Calculated properties

Within r2SCAN+U, Hf1 O4 W1 (P1̄, no. 2) is found to have a rigidity modulus of 48 GPa and a Young's modulus E of 126 GPa.
F4 Mn1 V1 (110) (Cmmm, no. 65) was studied in r2SCAN+U, where its γ_surf equals 0.79 J m⁻².